Simulation summary

formula  case  method  remark  result
F_O defect in amorphous InGaZnO$_4$  at the oxygen site bound to gallium at 1.85 and 1.86 Å and to zinc at 2.11 Å before defect formation  DD-PBE0  a learned potential made the glass; not checked against measurements; one site in one model  energy of reaction of ½F$_2$ with the oxygen vacancy of charge 0 to give a filled site of charge +1 (Fermi level at the bottom of the conduction band, negative if energetically favourable) -4.14 eV; energy of reaction of ½F$_2$ with the oxygen vacancy of charge +2 to give a filled site of charge +1 (Fermi level at the bottom of the conduction band, negative if energetically favourable) -5.07 eV
N occupying the oxygen site in amorphous 1:2:1 In-Ga-Zn oxide  at the oxygen site bound to gallium at 1.84 and 1.87 Å and to zinc at 2.33 Å before defect formation  DD-PBE0  a learned potential made the glass; not checked against measurements, and a related check on crystals missed; one site in one model  energy of reaction of ½N$_2$ with the oxygen vacancy of charge 0 to give a filled site of charge -1 (Fermi level at the bottom of the conduction band, negative if energetically favourable) -0.04 eV; energy of reaction of ½N$_2$ with the oxygen vacancy of charge +2 to give a filled site of charge -1 (Fermi level at the bottom of the conduction band, negative if energetically favourable) -1.07 eV